Computed values

crystal & symmetry & system & functional & remark & ionization energy [eV] \\
\hline
FGeSr & - & thin (11$\bar{2}$0)-oriented layer, about 8 Å thick, orientation given in the ordered crystal's axes, with tin in place of the outermost germanium & DFT-PBEsol & - & 3.57 \\
RhSbSe$_4$ & - & freestanding sheet & DFT (r2SCAN) & - & 5.86 \\
Sc$_2$Se$_3$ & P2$_1$/m, #11 & (010) facet, 5.7-Å-thick slab & r2SCAN+D3(BJ)-ATM & - & 5.59 \\
Gd2SCl4 & C2/c & (001) surface, 3.4 Å film & DFT-PBEsol & - & 5.92 \\
AcCuF$_6$ & R$\bar{3}$m, #166 & (11$\bar{2}$0) facet, 10.7-Å-thick slab & hybrid DFT (HSE06) & - & 10.55 \\
SiS & Cmc21 & sheet, 2 layers & DFT (LDA) & - & 5.01 \\
Hf2ZrS3Se3 & P31m & sheet, 2 layers & DFT (r2SCAN) & doubtful & 6.17 \\
In3Al2AsSb4 & I-4m2 & (100) surface, 4.5 Å film & hybrid DFT (HSE06) & - & 5.11 \\
CdO$_3$Sn & R3c, #161 & (11$\bar{2}$0) facet, 8.3-Å-thick slab & r2SCAN+D3(BJ)-ATM & - & 6.73 \\
CaHOF & Pmn21 & (100) surface, 8.8 Å film & DFT-PBEsol & - & 5.42 \\
AgInTe$_2$ & P3m1, #156 & (11$\bar{2}$0) facet, 9.1-Å-thick slab & DFT (LDA) & - & 5.34 \\
S$_2$Si & Pna2$_1$, #33 & (010) facet, 11.6-Å-thick slab & hybrid DFT (HSE06) & - & 7.48 \\
F$_2$HNa & Pnnm, #58 & (001) facet, 10.3-Å-thick slab & SCAN & - & 8.60 \\
CsNaSb & I4/mmm, #139 & (100) facet, 5.5-Å-thick slab & hybrid DFT (HSE06) & doubtful: this k-mesh is coarse for a metal & 1.58 \\
CdSbTl & - & thin (010)-oriented layer, film thickness ~10 Å & hybrid DFT (HSE06) & doubtful: this k-mesh is coarse for a metal & 4.17 \\
O$_3$Sn$_2$Zn & Pmn2$_1$, #31 & freestanding sheet, 1-layer-thick film & r2SCAN+D3(BJ) & - & 5.49 \\
Al$_2$SrTe$_4$ & I422, #97 & (100) facet, 16.4-Å-thick slab & DFT (r2SCAN) & - & 5.82 \\
Cs$_2$I$_6$Po & Fm$\bar{3}$m, #225 & (111) facet, 6.8-Å-thick slab & hybrid DFT (HSE06) & - & 6.56 \\
LiTlCl4 & C2/m & sheet, 1 layer & r2SCAN+D3(BJ) & - & 8.46 \\
Ge$_2$O$_6$Zr & - & thin (10$\bar{1}$1)-oriented layer, thickness t ≈ 12 Å (ordered-cell indices) & DFT-PBEsol & - & 7.12 \\
Ba$_2$Si & Pnma, #62 & (010) facet, 7.9-Å-thick slab & WC & - & 0.95 \\
MgY2CoO6 & R-3 & (11-20) surface, 8.1 Å film & DFT (r2SCAN) & - & 6.10 \\
MoSe$_2$Te$_2$W & - & freestanding sheet & DFT (r2SCAN) & - & 5.11 \\
MgLa2HfO6 & - & (11-20) film, about 11 Å thick, with Se for the outermost O & DFT-PBEsol & - & 6.83 \\